First-principles data

1. low-cristobalite SiO2(101) with 4.9 single silanol groups per square nanometre, reaction O-SiH2(NMe2)* + O3 → O-SiH(NMe2)(OOOH)* (oxidant's insertion; following O-H* + SiH2(NMe2)2 → O-SiH2(NMe2)* + HNMe2; the grafted Si is bonded to one O of the surface), A = 1.63 nm² per surface cell: ωB97M-V//r²SCAN+rVV10 (remark: not checked against measurements) adsorption energy before reaction (negative if bound) -0.04 eV, reaction energy (from the separated reactants to the product) -4.06 eV